Simulation summary

Task: estimate the PBEsol result for tetragonal Sc₂S(100) surface (space group P4/nmm, #129) (10.8 Å thin film).
Answer: work function 3.18 eV